LiTl2MnF6 [I4/mmm, #139] | r2SCAN+U | N_V (300 K) 1e+20 cm⁻³ | E(VB) − E(VB−1) in the spin channel of the valence-band maximum 0.06 eV | absolute energy difference between the majority- and minority-spin VBMs 0.15 eV